DFT results

CuAlS2(101) on a LaScO3(001) substrate | r²SCAN+rVV10 | work per unit area to separate the interface into two free surfaces 1.56 J m-2 | closest atomic contact across the interface 1.76 Å | interface dipole potential 2.52 eV